CF$_4$ on fluorinated TiO$_2$(101) (anatase) carrying 5.2 terminal F and 5.2 bridging F per square nanometre (coverage 0.86 per nm², intact) was studied in rev-vdW-DF2//r2SCAN+rVV10 (remark: not checked against measurements), where its adsorption energy (negative if bound) equals -0.14 eV.
SiH2Cl2 adsorbed on fluorinated wurtzite ZnO(0001), with 5.6 bridging F per nm² (coverage 0.92 per nm², intact) was studied in r2SCAN+rVV10 (remark: not checked against measurements; the slab has an unscreened polarization field; at best metastable, as a reacted form is lower in r2SCAN+rVV10; a bond of the surface opens), where its adsorption energy (negative if bound) equals -1.16 eV.
Mo(N(CH$_3$)$_2$)4 on an Mo(110) slab with 14.3 Zn per nm² preadsorbed (1.75 nm² cell) was studied in optB88-vdW//rev-vdW-DF2 (remark: the same calculation in rev-vdW-DF2 missed its lab check on clean surfaces), where its adsorption energy (negative if bound) equals -1.14 eV.
CH$_4$ on the clean SrO-terminated tetragonal SrTiO$_3$(001) surface (coverage 0.83 per nm², intact) was studied in rev-vdW-DF2//r2SCAN+rVV10 (remark: the real surface's reconstruction is left out), where its adsorption energy (negative if bound) equals -0.19 eV.
SiH$_3$CH$_3$ on Ni/Si-terminated NiSi(111) in the presence of preadsorbed chlorine (6.9 × 10¹⁴ atoms/cm²) (1.16 nm² cell) was studied in rev-vdW-DF2 (remark: this method missed its lab check on clean surfaces), where its adsorption energy (negative if bound) equals -0.42 eV.
MoCl$_5$ adsorbate on a bare β-Si$_3$N$_4$(0001) slab (coverage 0.67 per nm², intact) was studied in RPBE-D3//r2SCAN+rVV10 (remark: not checked against measurements; partly dissociated, with a bond stretched by over 18%; the gap nearly closes, so it's sensitive to the cell and method; the surface is metastable, as it has a lower form; at best metastable, as a reacted form is lower in r2SCAN+rVV10), where its adsorption energy (negative if bound) equals -2.58 eV.
Within r2SCAN+rVV10//rev-vdW-DF2, I* on Si-terminated Mo$_3$Si(110) with PF$_3$* preadsorbed at a coverage of 3.7 nm⁻² (1.35 nm² cell) (remark: the same calculation in rev-vdW-DF2 missed its lab check on clean surfaces) is found to have an adsorption energy (negative if bound) of -2.39 eV and a change in adsorption energy from the clean surface (positive if weaker) of 0.17 eV.
Within rev-vdW-DF2//r2SCAN+rVV10, Pt(MeCp)Me3 adsorbed on a free monolayer of WS2 (coverage 0.72 per nm², intact) (remark: not checked against measurements) is found to have an adsorption energy (negative if bound) of -0.54 eV.
CH3 adsorbed on Ir(111) precovered with 2.9 CH2CHCH2 per nm² (1.03 nm² cell) was studied in optB88-vdW//rev-vdW-DF2 (remark: the same calculation in rev-vdW-DF2 missed its lab check on clean surfaces), where its adsorption energy (negative if bound) equals -2.02 eV and its change in adsorption energy from the clean surface (positive if weaker) equals 0.18 eV.
NH2 adsorbed on Si(111), with one F on each top Si atom (coverage 0.87 per nm², intact) was studied in HSE06-D3//r2SCAN+rVV10 (remark: not checked against measurements; an idealized termination), where its adsorption energy (negative if bound) equals -1.79 eV.
SiF$_4$ on the unpassivated (111) face of bixbyite-phase In$_2$O$_3$ (coverage 0.56 per nm², intact) was studied in RPBE-D3//r2SCAN+rVV10 (remark: not checked against measurements; at best metastable, as a reacted form is lower in r2SCAN+rVV10), where its adsorption energy (negative if bound) equals -0.71 eV.
Ni(CH$_2$CHCH$_2$)$_2$ on Al/Ni-terminated NiAl(110) with 22.4 preadsorbed Ni atoms per nm² (0.94 nm² cell) was studied in RPBE//rev-vdW-DF2 (remark: the same calculation in rev-vdW-DF2 missed its lab check on clean surfaces; the surface itself rearranges; the layer rearranges into a higher form than its reference, and a lower one may exist; an adsorbed state may be short-lived), where its adsorption energy (negative if bound) equals -2.18 eV.